First-principles data

GaN in the P63mc structure containing 6.1×10²⁰ antimony impurities per cubic centimeter on 1.39% of the nitrogen lattice positions, periodically repeated neutral dopants, lattice constants fixed at the undoped r2SCAN values, no SOC; TASK on r2SCAN geometries (remark: not checked against measurements); theoretical mean energy of the impurity band in the gap (above the valence band edge): 0.77 eV; theoretical bottom of the impurity band in the gap (above the valence band edge): 0.66 eV; theoretical top of the impurity band in the gap (above the valence band edge): 0.88 eV; filling of the impurity band in the gap: 100 %; share on Sb of the impurity band in the gap: 36 %; share on Sb's neighbors of the impurity band in the gap: 16 %
GaSb:C (F-43m, [C] = 1.1×10²¹ cm⁻³, 6.25% of the Ga sublattice), regular array of uncharged dopant atoms, r2SCAN+rVV10-optimized cell of the undoped host, spin-orbit effects omitted; TASK on r2SCAN geometries (remark: not checked against measurements; its carriers are neither clearly free nor bound); theoretical mean energy of the impurity band in the gap (above the valence band edge): 0.72 eV; theoretical bottom of the impurity band in the gap (above the valence band edge): 0.00 eV; theoretical top of the impurity band in the gap (above the valence band edge): 0.90 eV; filling of the impurity band in the gap: 51 %; share on C of the impurity band in the gap: 13 %; share on C's neighbors of the impurity band in the gap: 40 %